DFT results

Formula  Space group  Case  Theory  Remark  ²⁹Si a_iso [MHz]  A_dip(²⁹Si) (A∥ = A_iso + 2A_dip) [MHz]
c-Si  -  nearest-neighbor Cr_i–Ge_Si pair, charge +1, spin 5/2, about C2v symmetry, nucleus: Si with 3 Si at 2.33 to 2.41 Å, 1 Ge at 2.46 Å and 1 Cr at 2.49 Å, 2.49 Å from the atom with the most spin, mean of 2 alike  r2SCAN on HSE06 geometries  the isotropic part lacks core polarization  6.54  0.90
4H-CSi  -  nearest-neighbor F_i–O_C pair, 4H polytype, charge 0, spin 1/2, on the quasi-cubic site of C, about Cs symmetry, nucleus: Si with 4 C at 1.87 to 1.89 Å, 2.73 Å from the atom with the most spin, mean of 2 alike  PBEsol on HSE06 geometries  the isotropic part lacks core polarization  -8.99  -1.74
alpha-quartz O2Si  -  nearest-neighbor P_Si–As_Si pair, charge +1, spin 1/2, about C1 symmetry, nucleus: Si with 4 O at 1.60 to 1.64 Å, 3.19 Å from the atom with the most spin  PBEsol on HSE06 geometries  this charge is never the stable one; the isotropic part lacks core polarization  -28.3  -1.94
Si2N2O  Cmc21  C on N's site next to a vacancy of O, charge 0, spin 1/2, about C1 symmetry, nucleus: Si with 1 O at 1.63 Å and 3 N at 1.71 to 1.73 Å, 4.43 Å from the atom with the most spin  PBEsol on HSE06 geometries  the isotropic part lacks core polarization  -7.30  -0.70